DFT results

Ni(CH3CH(CH3)NC(CH3)NC(CH3)CH3) adsorbed on Ni-terminated δ-Ni2Si(100) (axes b < a < c) by optB88-vdW//rev-vdW-DF2 (remark: the same calculation in rev-vdW-DF2 missed its lab check) => formation energy (against Ni(s), CH4(g), NH3(g) and H2(g)) 5.24 eV
Mo(CO)5 adsorbed on the silicon-terminated (112) face of tetragonal MoSi2 already covered with 2.4 chlorine atoms per square nanometer, slab cell with a surface area of 1.65 nm² by RPBE//rev-vdW-DF2 (remark: the same calculation in rev-vdW-DF2 missed its lab check on clean surfaces) => formation energy (against Mo(s), CH4(g), H2O(g) and H2(g)) 10.09 eV, change in adsorption energy from the clean surface (positive if weaker) 0.31 eV
AlH3Cl/NiAl(110) with mixed Al/Ni termination by r²SCAN+rVV10//rev-vdW-DF2 (remark: the same calculation in rev-vdW-DF2 missed its lab check) => formation energy (against Al(s), HCl(g) and H2(g)) -2.79 eV
CH2CHCHC adsorbed on Al-terminated theta-CuAl2(001) by optB88-vdW//rev-vdW-DF2 (remark: the same calculation in rev-vdW-DF2 missed its lab check) => formation energy (against CH4(g) and H2(g)) 3.78 eV